HSE gives Sc_Se defect in a free-standing 2H-WSe<sub>2</sub> monolayer (remark: such sites, shapes and spins missed their lab check) a distance from the Sc atom to its nearest neighbour, W (charge +1) of 2.83 Å, a Bader charge of the Sc atom (charge +1) of 1.45 e, a net spin moment (charge 0) of 1 μB, a distance from the Sc atom to its nearest neighbour, W (charge 0) of 2.71 Å, a Bader charge of the Sc atom (charge 0) of 1.42 e and a net spin moment (charge -1) of 0.0 μB.